third transition state in the aqueous cleavage of the Si-Si bond of SiF3-SiH2PH2 (a cluster model of phosphorus-doped silicon) by OH⁻, 3 further explicit waters, etchant at 1 mol/L, associative path; at this point: 2 H transfers
functional: ωB97M-V/SMD//B3LYP-D4
partial charge on the central Si from IAO population analysis: 2.10 e
leaving Si atom charge (IAO): -0.20 e

the third transition state in the aqueous cleavage of the Si-Si bond of SiH(SiH3)F-SiH3 (a cluster model of silicon) by water (helped by H3PO4), 3 further explicit waters, etchant at 1 mol/L, associative path; at this point: 3 H transfers
functional: ωB97M-V/SMD//B3LYP-D4
partial charge on the central Si from IAO population analysis: 1.27 e
leaving Si atom charge (IAO): -0.10 e

fourth TS on the aqueous pathway for HF2⁻-induced Si–Ge bond cleavage in the SiF3–Ge(GeH3)3 cluster representing SiGe, 3 further explicit waters, etchant at 1 mol/L, associative path; at this point: H transfer
functional: ωB97M-V/SMD//B3LYP-D4
partial charge on the central Si from IAO population analysis: 2.10 e
leaving Ge atom charge (IAO): -0.30 e

third transition state in the aqueous cleavage of the Si-H bond of SiH(NH2)2-H (a cluster model of hydrogen-rich nitride or polysilazane) by OH⁻, 3 further explicit waters, etchant at 1 mol/L, associative path; at this point: H transfer
functional: ωB97M-V/SMD//B3LYP-D4
partial charge on the central Si from IAO population analysis: 1.54 e
leaving H atom charge (IAO): -0.43 e

the third transition state in the aqueous cleavage of the Si-Si bond of SiF3-SiH2OH (a cluster model of silicon) by F⁻, 3 further explicit waters, etchant at 1 mol/L, associative path; at this point: 4 H transfers
functional: ωB97M-V/SMD//B3LYP-D4
partial charge on the central Si from IAO population analysis: 2.08 e
leaving Si atom charge (IAO): 0.20 e

third transition state in the aqueous cleavage of the Si-Si bond of SiH3-SiH3 (a cluster model of silicon) by HF2⁻, 2 further explicit waters, etchant at 1 mol/L, associative path; at this point: Si-F forms and 3 H transfers
functional: ωB97M-V/SMD//B3LYP-D4
partial charge on the central Si from IAO population analysis: 1.08 e
leaving Si atom charge (IAO): -0.29 e
Wiberg bond index (WBI) for the incipient Si–F bond: 0.20

the third transition state in the aqueous cleavage of the Si-Ge bond of Si(GeH3)3-GeH3 (a cluster model of SiGe) by F⁻ with NH4⁺, 3 further explicit waters, etchant at 1 mol/L, its parts already together, associative path; at this point: 2 H transfers
functional: ωB97M-V/SMD//B3LYP-D4
partial charge on the central Si from IAO population analysis: 0.66 e
leaving Ge atom charge (IAO): -0.06 e

fourth transition state in the aqueous cleavage of the Si-Si bond of SiHF-Si on an edge of a ten-atom cage cut from silicon and capped with H, as on a (100) face (a cluster model of silicon) by F⁻ with NH4⁺, 3 further explicit waters, etchant at 1 mol/L, its parts already together, associative path; at this point: H transfer
functional: ωB97M-V/SMD//B3LYP-D4
partial charge on the central Si from IAO population analysis: 1.33 e
leaving Si atom charge (IAO): -0.22 e

third transition state in the aqueous cleavage of the Si-Si bond of Si(SiH3)2(OH)-SiH3 (a cluster model of silicon) by NH3, 3 further explicit waters, etchant at 1 mol/L, associative path; at this point: H transfer
functional: ωB97M-V/SMD//B3LYP-D4
partial charge on the central Si from IAO population analysis: 0.96 e
leaving Si atom charge (IAO): -0.03 e